First-principles data

HSE06 on r²SCAN+rVV10 geometries predicts that a free-standing (101) slab of polar orthorhombic (Pca21) Hf₀.₅Zr₀.₅O₂ with 8 cation layers (polar axis c, Hf and Zr in alternate planes, at +3% biaxial strain, with 1 × (OH⁻ added on the positive face and H⁺ added on the negative face) per 39 Å² cell) (remark: not checked against measurements; includes the effect of the field from its faces' net charge) has an excess energy per surface area (mean of both faces, relative to the equally strained crystal and free H2O at 0 K) of 1.137 J/m², an energy relative to the bulk monoclinic (P21/c) phase without strain and free H2O at 0 K of 473.9 meV per cation and an energy change from the bare film (per pair of charges put on the faces, taking up H2O, negative if favorable) of -2.180 eV.

r²SCAN+rVV10 gives a free-standing (001) slab of polar orthorhombic (Pca21) ZrO₂ with 6 cation layers (polar c axis, +3% in-plane biaxial strain, 1 OH⁻ on the P+ face and 1 H⁺ on the P− face per 28 Å²) (remark: not checked against measurements; includes the effect of the field from its faces' net charge) an excess energy per surface area (mean of both faces, relative to the equally strained crystal and free H2O at 0 K) of 1.369 J/m² and an energy relative to the bulk monoclinic (P21/c) phase without strain and free H2O at 0 K of 514.8 meV per cation.

one-shot HSE06 on r²SCAN+rVV10 orbitals and geometries gives a free-standing (111) slab of polar orthorhombic (Pca21) HfO₂ with 5 cation layers (polar c axis, 1×2 supercell, 1 F⁻ adsorbed on the positive surface and as many O replaced by F on the negative surface per 90 Å² cell) (remark: not checked against measurements; includes the effect of the field from its faces' net charge) an excess energy per surface area (mean of both faces, relative to the crystal and free HF and H2O at 0 K) of 1.030 J/m², an energy relative to the bulk monoclinic (P21/c) phase and free HF and H2O at 0 K of 360.6 meV per cation and an energy change from the bare film (per pair of charges put on the faces, taking up HF and giving off H2O, negative if favorable) of -3.666 eV.

HSE06 on r²SCAN+rVV10 geometries gives an unsupported w-GaN(0001) film (P6_3mc, 3 cation layers) (bare, faces named by its polarization as cut) (remark: not checked against measurements; the film left that phase as it relaxed, and what it became depends on the search) an excess energy per surface area (mean of both faces, relative to the crystal) of 1.741 J/m², an energy relative to the bulk wurtzite (P63mc) phase of 636.2 meV per cation and a vacuum level at the polarization's positive face minus that at its negative face of 0.00 eV.